- HfZr2N4 (space group Pnma), (201) surface: r²SCAN E$_{surf}$ 1.48 J/m^2
- Bi$_{2}$Mo$_{2}$O$_{9}$ (space group Pbcn): r2SCANh (remark: without LO-TO splitting) highest Γ-point phonon frequency 1013 1/cm
- Ni$_{3}$Si (2 1 0) surface (space group Pm$\bar{3}$n), without spin polarization: r²SCAN E$_{surf}$ 1.64 J/m^2
- La3Os2O10 (space group C2/m): r²SCAN shear modulus of elasticity 57 GPa, elastic modulus 150 GPa
- Bi$_{2}$P$_{2}$S$_{3}$ (space group R$\bar{3}$m): HSE06 with spin-orbit coupling signed inversion gap at the HSE06 level (positive if normal, negative if inverted) -1.25 eV, HSE06+SOC band gap 0.00 eV, HSE06 topologically non-trivial gap 0.00 eV
- NdBi3S6 (space group P21/m): r2SCAN+rVV10 shear modulus of elasticity 20 GPa, elastic modulus 53 GPa
- ZnBe$_{2}$S$_{3}$ (1 0 0) surface (space group Fdd2): r²SCAN E$_{surf}$ 0.61 J/m^2
- Hf$_{6}$PtAl$_{2}$ (21$\bar{3}$0) surface (space group P$\bar{6}$2m): r²SCAN E$_{surf}$ 2.10 J/m^2
- Ti$_{2}$WGa (space group Fm$\bar{3}$m): r2SCAN, with independent particles 193 nm k value of the film 2.20, n (film, λ = 193 nm) 1.38, thickness giving an optical density (OD) of 3 at a wavelength of 193 nm 50 nm
- zinc-blende GaAs: HSEsol theoretical E$_{g}$ (direct) 1.42 eV, theoretical band-gap energy (incl. SOC) 1.30 eV, calculated density 5.39 g/cm³, formation energy ΔE$_{cp}$ relative to the most competing phases -450 meV per atom [measured: band gap = 1.42 eV (298 K, direct), band gap = 1.4 eV (300 K), density = 5.32 g/cm³ (zincblende, 300 K)]
- CaPbZr$_{2}$O$_{6}$ (space group Pmc2$_{1}$): DD-r2SCANH with spin-orbit coupling theoretical energy gap 4.78 eV
- α-quartz SiO2 (space group P3221): time-dependent r2SCAN TDDFT principal electron energy-loss peak position 24.0 eV
- ThSiTe (space group I4/mmm): r2SCAN+rVV10 calculated density 8.08 g/cm³, formation energy ΔE$_{cp}$ relative to the most competing phases 30 meV per atom, cohesive energy per atom 5.58 eV per atom, Fermi-level density of states 0.20 per eV per atom [measured: ThSiTe (tetragonal, P4/nmm): density = 7.97 g/cm³ (powder, directly measured)]
- orthorhombic SnS (space group Pnma): HSE06 theoretical energy gap 1.16 eV [measured: band gap = 1.08 eV (300 K, optical absorption)]
- Ca$_{4}$Al$_{2}$Si$_{2}$O$_{11}$ (space group C2): the Bethe-Salpeter equation (on r2SCAN's bands) Bethe-Salpeter binding energy E$_{b}$ of the first singlet exciton 0.725 eV, lowest bright exciton oscillator strength for optimally polarised light 0.58 per nm³, total oscillator strength of the lowest bright exciton 0.19 per nm³, energy of the first non-dark singlet exciton relative to the lowest singlet 0.000 meV, energy of the first bright exciton relative to the lowest singlet exciton 0.000 meV
- PbMn2O6 (space group P-31m): r2SCAN+U calculated density 7.11 g/cm³, formation energy ΔE$_{cp}$ relative to the most competing phases -30 meV per atom
- HfTa$_{3}$Si$_{2}$ (1 0 0) surface (space group Fmm2): r²SCAN WF 4.52 eV
- α-Zn$_{3}$V$_{2}$O$_{8}$ (1 3 0) surface: r2SCAN+rVV10 E$_{surf}$ 0.92 J/m^2
- zircon-type ScVO$_{4}$: r2SCANh static ε$_{r}$ 17.1
- Cu$_{3}$TaTe$_{3}$S (space group R3m): HSE06+D3 cell volume per atom 23.4 Å3/atom
- Sc2W2C3 (space group C2/m): r²SCAN calculated density 9.05 g/cm³, formation energy ΔE$_{cp}$ relative to the most competing phases -29 meV per atom, cohesive energy per atom 7.20 eV per atom, Fermi-level density of states 0.27 per eV per atom
- SrCa$_{3}$La$_{2}$Bi$_{2}$O$_{12}$ (space group P1): r2SCANh (remark: without LO-TO splitting) highest Γ-point phonon frequency 630 1/cm
- α-Al$_{2}$O$_{3}$: HSE06 E$_{f}$ -3.15 eV per atom [measured: formation enthalpy = -1669.8 kJ/mol (α, 298 K)]
- Ni$_{4}$Zn$_{3}$Si (space group Im$\bar{3}$m): r²SCAN cell volume per atom 11.3 Å3/atom